Computed values

TaNb4Se2S2 (C2/m), phosphorus substitutional on sulfur, on 1 of 6 sublattice sites | GGA-PBEsol | electronic density of states near the Fermi level (within about 0.4 eV) 0.503 states/eV per atom
manganese aluminum boride MAB phase, gallium substitutional on boron, on 1 of 10 sublattice sites | SCAN+rVV10 | electronic density of states near the Fermi level (within about 0.4 eV) 0.445 states/eV per atom | spin polarization ratio near the Fermi energy -49.51 % | net magnetic moment of the simulation cell (spin only) 26.4 Bohr magnetons | highest spin moment of any atom 2.994 Bohr magnetons
Zr12V11BiC4 (R3m) | AM05 | electronic density of states near the Fermi level (within about 0.4 eV) 1.224 states/eV per atom
Co4AlSi3Ge4 (I-42m) | GGA-PBEsol | electronic density of states near the Fermi level (within about 0.4 eV) 0.537 states/eV per atom | CoSiGe–CoAlGe mixing energy (P4/nmm endmembers as reference) -3.957 meV/atom
Hf4CN3 (P4/mmm), neutral nitrogen-on-carbon antisite defect, calculated in a cell of 32 atoms | GGA-PBEsol | electronic density of states near the Fermi level (within about 0.4 eV) 0.267 states/eV per atom
Zr3Ni4Si2 (P31m) | AM05 | electronic density of states near the Fermi level (within about 0.4 eV) 0.805 states/eV per atom
Hf3Ge2 (P4/mbm), cadmium substitutional on germanium, on 1 of 12 sublattice sites | HSE | electronic density of states near the Fermi level (within about 0.4 eV) 0.516 states/eV per atom
ordered LaPd2Ga1.5Al0.5 (C222), platinum substitutional on palladium (site 1 of 3), on 1 of 12 sublattice sites | GGA-PBEsol | electronic density of states near the Fermi level (within about 0.4 eV) 0.633 states/eV per atom
LaYRh2Ge4 (C2/m), Si substituting for Ge (site 2 of 3), 1 in 16 | HSE | electronic density of states near the Fermi level (within about 0.4 eV) 0.300 states/eV per atom
ordered LaPt2Sn0.5Si1.5 (C222), gallium substitutional on silicon (5-fold site), on 1 of 9 sublattice sites | r²SCAN | electronic density of states near the Fermi level (within about 0.4 eV) 0.448 states/eV per atom
La2PdPtGe2N2 (P-4m2) | TM | electronic density of states near the Fermi level (within about 0.4 eV) 0.363 states/eV per atom
Fe5Si (P-3m1) | GAM | electronic density of states near the Fermi level (within about 0.4 eV) 0.692 states/eV per atom | spin polarization ratio near the Fermi energy -38.48 % | highest spin moment of any atom 2.588 Bohr magnetons
Ti2In5 (P4/mbm) | r2SCAN-L | electronic density of states near the Fermi level (within about 0.4 eV) 0.676 states/eV per atom
silver antimony telluride (AgSbTe2) (P-3m1), neutral missing silver atom (site 1 of 2), calculated in a cell of 36 atoms | GGA-PBEsol | electronic density of states near the Fermi level (within about 0.4 eV) 0.505 states/eV per atom
YIn2SnSe4 (P2/m) | optPBE-vdW | electronic density of states near the Fermi level (within about 0.4 eV) 0.329 states/eV per atom
NbVMnSe4 (P1) | GGA-PBEsol | electronic density of states near the Fermi level (within about 0.4 eV) 0.562 states/eV per atom | highest spin moment of any atom 3.609 Bohr magnetons
BaMg4Ge3 (P4/mmm), neutral native barium interstitial, calculated in a cell of 32 atoms | revTPSS | electronic density of states near the Fermi level (within about 0.4 eV) 0.208 states/eV per atom
ScCo4Al8 (Immm), mercury substitutional on aluminum (next to 5 Al, 4 Co and 1 Sc), on 1 of 16 sublattice sites | SOGGA | electronic density of states near the Fermi level (within about 0.4 eV) 0.713 states/eV per atom
ordered Ta0.5Nb2.5Ir (P-4m2), hafnium substitutional on niobium (site 2 of 2), on 1 of 20 sublattice sites | HSE | electronic density of states near the Fermi level (within about 0.4 eV) 0.436 states/eV per atom
ZrCuSn (P-6m2), arsenic substitutional on tin, on 1 of 12 sublattice sites | r²SCAN | electronic density of states near the Fermi level (within about 0.4 eV) 0.420 states/eV per atom
ordered Hf0.25Zr0.125Ti0.625N (R3m), chromium substitutional on titanium (site 4 of 5), with 20% chromium | r²SCAN | electronic density of states near the Fermi level (within about 0.4 eV) 0.340 states/eV per atom | spin polarization ratio near the Fermi energy -8.93 % | net magnetic moment of the simulation cell (spin only) 1.804 Bohr magnetons | highest spin moment of any atom 2.389 Bohr magnetons
MgPd4As2 (P1) | r²SCAN (remark: doubtful: the average over energy may be far from the value at the Fermi level itself, and can even change the other way) | electronic density of states near the Fermi level (within about 0.4 eV) 0.379 states/eV per atom
CdZn2SeTe2 (C222), chlorine substitutional on selenium, on 1 of 4 sublattice sites | GGA-PBEsol | electronic density of states near the Fermi level (within about 0.4 eV) 0.199 states/eV per atom
Nb3Mo3AgAl (R3) | DFT-LDA | electronic density of states near the Fermi level (within about 0.4 eV) 1.069 states/eV per atom
Y7Pt2Se2 (Imm2) | HSE | electronic density of states near the Fermi level (within about 0.4 eV) 0.584 states/eV per atom
Zr2Sn (Pnma), neutral tin-on-zirconium antisite defect (site 2 of 2), calculated in a cell of 24 atoms | v2-sregTM | electronic density of states near the Fermi level (within about 0.4 eV) 0.773 states/eV per atom
Sr4BiTe3 (Pm-3m) | r2SCAN+SOC | electronic density of states near the Fermi level (within about 0.4 eV) 0.434 states/eV per atom
ordered CuIn1.5Ga0.5 (P-4m2), tin substitutional on indium (site 2 of 3), on 1 of 12 sublattice sites | r2SCAN+SOC | electronic density of states near the Fermi level (within about 0.4 eV) 0.298 states/eV per atom
ordered WGe0.5Si1.5 (P21/m), neutral missing silicon atom (site 1 of 3), calculated in a cell of 24 atoms | r2SCAN+SOC | electronic density of states near the Fermi level (within about 0.4 eV) 0.326 states/eV per atom
Mn2Co2Ni5 (C2/m) | GGA-PBEsol | electronic density of states near the Fermi level (within about 0.4 eV) 1.458 states/eV per atom | spin polarization ratio near the Fermi energy -8.84 % | highest spin moment of any atom 2.750 Bohr magnetons
Ti4GeSb7 (Pm), neutral Sb vacancy (site 3 of 7), 24-atom cell | HISS | electronic density of states near the Fermi level (within about 0.4 eV) 0.347 states/eV per atom
FePd7 (Fm-3m), Ni substituting for Fe, 1 in 4 | r2SCAN+rVV10 | electronic density of states near the Fermi level (within about 0.4 eV) 1.051 states/eV per atom | spin polarization ratio near the Fermi energy -49.15 % | net magnetic moment of the simulation cell (spin only) 22.27 Bohr magnetons | highest spin moment of any atom 3.636 Bohr magnetons